| compound | symmetry | case | method | remark | result |
|---|---|---|---|---|---|
| gaseous SiI3 | - | name: triiodosilyl radical | binary-encounter-Bethe (BEB) theory on G0W0 levels//ωB97X-D3(BJ) | not checked against measurements | total ionization cross section at an incident electron energy of 10 eV 0.335 Å²; total ionization cross section at an incident electron energy of 12 eV 2.49 Å²; total ionization cross section at an incident electron energy of 15 eV 6.58 Å²; total ionization cross section at an incident electron energy of 20 eV 11.8 Å²; total ionization cross section at an incident electron energy of 30 eV 17.5 Å²; total ionization cross section at an incident electron energy of 50 eV 20.3 Å² |
| gaseous Pt(CH3CH(CH3)O)F5 | - | - | ωB97M-V//ωB97X-D3(BJ) | the singlet is spin-contaminated, so the true gap may be twice this; a species has a lower, rearranged form; strong spin-orbit coupling is left out | singlet–triplet gap (ES − ET) 1.7 kJ/mol |
| MgO | Fm-3m | B on Mg's site next to F on O's site, charge 0 | r2SCAN meta-GGA | - | O Bader charge (one atom, 3.4 Å from the defect center) -1.66 e; Mg Bader charge (one atom, 3.4 Å from the defect center) 1.66 e; avg. Bader charge (2 O sites, 4.0 Å from defect center) -1.66 e; Mg Bader charge (one atom, 4.2 Å from the defect center) 1.67 e |
| α-aluminum oxide | R-3c | beryllium at the aluminum position, charge +2, spin 3/2, about C3 symmetry, nucleus: O with 1 Be at 1.58 Å and 3 Al at 1.88 to 2.05 Å, 2.76 Å from the atom with the most spin, mean of 3 alike | PBEsol on HSE06 geometries | - | isotropic ¹⁷O hyperfine constant A_iso -0.63 MHz; electron–nuclear dipolar coupling constant T for ¹⁷O (A∥ = A_iso + 2T) -2.29 MHz; ¹⁷O CQ 1.38 MHz; Voronoi spin population of the atom 0.049 electrons |
| pristine tungsten (110) substrate | - | surface W atom (bonded to 10 W, and to N and Sn of the adsorbate; 0.2 Å above the adsorbate-free surface's top heavy atom; one of 2 alike) beside intact adsorbed Sn(NMe2)4, 0.88 nm⁻² coverage | r2SCAN ΔSCF on r2SCAN+rVV10 geometries | its lab check passed, but had no case like this; at best metastable, as a reacted form is lower | binding energy of the W 4f7/2 photoemission line (zero at the Fermi level, calibrated using one measured line) 31.35 eV; W 4f7/2 CLS relative to the substrate component -0.04 eV; initial-state contribution to the substrate-referenced tungsten 4f7/2 binding-energy shift 0.12 eV; W 4f7/2 core-level shift from the substrate line (final-state part only) -0.16 eV |
| amorphous In-Ga oxide (In:Ga = 2:1) | - | O atom (bonded to 4 In; 3.90 Å from the defect) at interstitial H (charge +1; as a hydroxyl; nearest metals In at 2.5 Å, In at 2.6 Å, Ga at 2.6 Å, In at 3.0 Å and In at 3.3 Å) | r2SCAN meta-GGA | such values missed their lab check; a learned potential made the glass | ¹⁷O quadrupole coupling constant (C_Q) 2.05 MHz; electric field gradient asymmetry parameter 0.24 |
| In(CH3)(OH)2 + H2O → In(OH)3 + CH4 (gas-phase protonolysis) | - | - | transition-state theory with Eckart tunneling on r2SCAN-D4//ωB97X-D3(BJ) | the same calculation in ωB97M-V missed its lab check on rates | base-10 logarithm of the limiting high-pressure rate constant k∞ in cm³ molecule⁻¹ s⁻¹ at 100 °C -21.7; base-10 logarithm of the limiting high-pressure rate constant k∞ in cm³ molecule⁻¹ s⁻¹ at 200 °C -20.1; base-10 logarithm of the limiting high-pressure rate constant k∞ in cm³ molecule⁻¹ s⁻¹ at 300 °C -18.9; base-10 logarithm of the limiting high-pressure rate constant k∞ in cm³ molecule⁻¹ s⁻¹ at 400 °C -18.0 |
| GaAs(110) (clean surface) | - | etch step (*As)2(*AsBr)GaBr → the surface without it + GaBr(g) (GaBr leaving; once the site has reacted with 1 Br2), in-plane cell area of 1.35 nm² | RPBE//r2SCAN+rVV10 | not checked against measurements; it's only for a move to another site | energy of reaction to the adsorbed products, before desorption 0.84 eV |
| SiH3SiH2SiH2 adsorbed on Si-terminated IrSi(011) (axes b < a < c) precovered with 7.6 Si per nm² | - | A = 1.57 nm² | RPBE//rev-vdW-DF2 | the same calculation in rev-vdW-DF2 missed its lab check on clean surfaces | formation energy w.r.t. SiH4(g) + H2(g) 0.08 eV |
| H_ad on the Si-terminated Mo3Si(110) slab already carrying 11.1 C adatoms per nm² | - | A = 1.35 nm² | rev-vdW-DF2 | the surface itself rearranges; the layer rearranges into a lower form than its reference; may include a further rebuilding of the surface | d_min(H–Si), adsorbate H to surface Si 1.50 Å |
| pristine (101) face of TiO2 in the anatase structure | - | ordered monolayer of the carboxylic acid C12H25NO2 (R-COOH → RCOO* + H*, R = 11-aminoundecyl, H* on a surface anion) | rev-vdW-DF2 | this kind of calculation missed its lab check | packing density with the lowest energy per molecule among 2.58, 3.45 and 5.17 3.45 molecules/nm² |
| pristine Ir(111) slab | - | gain peak (mostly the scissor of NH2 bonded to two Ir) in the infrared difference spectrum (after less before, reacting groups only, field normal to the surface, 20 cm-1 line width) of the step N2H4 → NH2* + NH2* (N2H4 dissociates at its N-N bond), simulation cell of 1.0 nm² | r2SCAN+rVV10 | such values missed their lab check in r2SCAN+rVV10; the product may have lower forms | band position (harmonic approximation) 1531 cm^-1 |
| CO2 adsorbed on Al/Ru-terminated RuAl(110) | - | - | detailed balance with unit sticking on rev-vdW-DF2 | this method missed its lab check on binding energies | desorption rate constant at 200 °C, log10(k/s⁻¹) 9.1; desorption rate constant at 300 °C, log10(k/s⁻¹) 10.2; desorption rate constant at 400 °C, log10(k/s⁻¹) 11.0 |
| GaN(0001) covered with ¾ Cl per top-layer Ga | - | recoil ejection of Cl from the surface, 4.682 eV primary knock-on atom Cl, 0.24 Å deeper than the outermost atom, 2 Cl–Ga bonds to the slab, directed along the normal toward vacuum, 1.05 nm² cell, 0 K, one simulation | r2SCAN molecular dynamics | the fragment may still share charge with the slab where its flight was stopped | strongest attractive force pulling the chlorine atom back towards the surface 2.17 eV/Å; upward displacement of the Cl atom at maximum force 0.60 Å; polar emission angle as the Cl comes clear of the surface 9 °; lateral kinetic energy of the Cl atom as it clears the surface 0.02 eV; kinetic energy of the substrate when Cl clears the surface 0.29 eV; largest slab-atom displacement at the moment the ejected Cl comes clear 0.32 Å |
| β-Si3N4(0001) with 6.0 OH and 6.0 NH per nm² | - | band of the Si-O stretch of OH bonded to Si (3 modes per cell) at the reacting site after the step O-H* + Hf(NMe2)4 → O-Hf(NMe2)3* + HNMe2, 1.5 nm² cell | r2SCAN+rVV10 | not checked against measurements; the product may have lower forms | absolute IR intensity A per cell (E-field perpendicular to the surface) 54 km/mol |
| aluminum nitride | - | platinum at the aluminum position, charge +1, spin 1, about C3v symmetry, nucleus: N with 4 Al at 1.87 to 1.90 Å, 4.79 Å from the atom with the most spin, mean of 6 alike | PBEsol on HSE06 geometries | - | isotropic hyperfine parameter A_iso of ¹⁴N 1.16 MHz; axial part b of the ¹⁴N hyperfine interaction (A∥ = a_iso + 2b) 0.60 MHz; ¹⁴N quadrupole coupling constant e²qQ/h -0.09 MHz; Voronoi spin population of the atom 0.021 electrons |